Simulation summary

Within r2SCAN-D4//PBE0-D3(BJ), the gas-phase reaction Ir(hfac)3 → Ir(hfac)2 + hfac (hfac: hexafluoroacetylacetonato) (remark: not checked against measurements) is found to have a BDE at 298 K of 342.4 kJ/mol. Within ωB97M-V//PBE0-D3(BJ), the gas-phase reaction Sr(NMe2)2 → Sr(NMe2) + NMe2 (remark: not checked against measurements) is found to have a BDE at 298 K of 251.3 kJ/mol, a free energy change ΔG for the reaction at 298 K, 1 bar of 200 kJ/mol, a free energy change ΔG for the reaction at 500 K, 1 bar of 163 kJ/mol and a free energy change ΔG for the reaction at 700 K, 1 bar of 127 kJ/mol. the gas-phase reaction SiMe2(NMe2)2 → SiMe(NMe2)2 + Me was studied in ωB97M-V//PBE0-D3(BJ), where its BDE at 298 K equals 394.1 kJ/mol, its free energy change ΔG for the reaction at 298 K, 1 bar equals 343 kJ/mol, its free energy change ΔG for the reaction at 500 K, 1 bar equals 307 kJ/mol and its free energy change ΔG for the reaction at 700 K, 1 bar equals 272 kJ/mol. Within CCSD(T)//PBE0-D3(BJ), the gas-phase reaction SiCl(OMe)3 → Si(OMe)3 + Cl is found to have a BDE at 298 K of 500.7 kJ/mol. the gas-phase reaction HfCl2(NH2)2 → HfCl2(NH2) + NH2 was studied in ωB97M-V//PBE0-D3(BJ) (remark: not checked against measurements), where its BDE at 298 K equals 444.2 kJ/mol, its free energy change ΔG for the reaction at 298 K, 1 bar equals 398 kJ/mol, its free energy change ΔG for the reaction at 500 K, 1 bar equals 368 kJ/mol and its free energy change ΔG for the reaction at 700 K, 1 bar equals 338 kJ/mol. Within CCSD(T)//PBE0-D3(BJ), the gas-phase reaction MoCl5(NH2) → MoCl5 + NH2 (remark: not checked against measurements) is found to have a BDE at 298 K of 156.1 kJ/mol. the gas-phase reaction Mo(CF3)F5 → MoF5 + CF3 was studied in ωB97M(2)//PBE0-D3(BJ), where its BDE at 298 K equals 91.0 kJ/mol. the gas-phase reaction ZnMe2(NHMe2) → ZnMe2 + HNMe2 was studied in ωB97M(2)//PBE0-D3(BJ) (remark: not checked against measurements), where its BDE at 298 K equals 40.1 kJ/mol. the gas-phase reaction ZrCl3(iPr-amd) → ZrCl3 + iPr-amd (iPr-amd: N,N'-diisopropylacetamidinato) was studied in PBE0-D3(BJ) (remark: not checked against measurements), where its BDE at 298 K equals 454.9 kJ/mol and its reaction entropy at a temperature of 298 K and a pressure of 1 bar equals 202 J/(mol K). Within ωB97M-V//PBE0-D3(BJ), the gas-phase reaction Rh(hfac)(C2H4)2 → Rh(hfac)(C2H4) + C2H4 (hfac: hexafluoroacetylacetonato) (remark: not checked against measurements) is found to have a BDE at 298 K of 167.5 kJ/mol, a free energy change ΔG for the reaction at 298 K, 1 bar of 114 kJ/mol, a free energy change ΔG for the reaction at 500 K, 1 bar of 77 kJ/mol and a free energy change ΔG for the reaction at 700 K, 1 bar of 41 kJ/mol. Within ωB97M-V//PBE0-D3(BJ), the gas-phase reaction Nb(OEt)5 → Nb(OEt)4 + OEt (remark: not checked against measurements) is found to have a BDE at 298 K of 368.9 kJ/mol, a free energy change ΔG for the reaction at 298 K, 1 bar of 304 kJ/mol, a free energy change ΔG for the reaction at 500 K, 1 bar of 260 kJ/mol and a free energy change ΔG for the reaction at 700 K, 1 bar of 216 kJ/mol. Within ωB97M(2)//PBE0-D3(BJ), the gas-phase reaction VBr → V + Br (remark: a ground state's spin is unsure) is found to have a BDE at 298 K of 357.0 kJ/mol.